Computed values

We ran r2SCAN on a C_B center in h-BN (at the experimental lattice parameters, charge state -1) (remark: such values missed their lab check, which had only other elements) and found that its initial-state EB(defective) − EB(pristine) for B 1s, averaged over 6 atoms 2.5 Å from the defect center is -1.09 eV and its initial-state EB(defective) − EB(pristine) for B 1s, averaged over 2 atoms 3.3 Å from the defect center is -0.69 eV.